rhombohedral ordered LiTa0.25Nb0.75O3 (#146) | DFT (PBE) (remark: doubtful: it includes the strain energy of another functional's geometry) | excess enthalpy over a mechanical mixture of R3c LiNbO3 and R3c LiTaO3: 1.698 meV/atom
rhombohedral ordered LiTa0.5Nb0.5O3 (#146) | PW91 (remark: doubtful: it includes the strain energy of another functional's geometry) | excess enthalpy over a mechanical mixture of R3c LiNbO3 and R3c LiTaO3: 1.949 meV/atom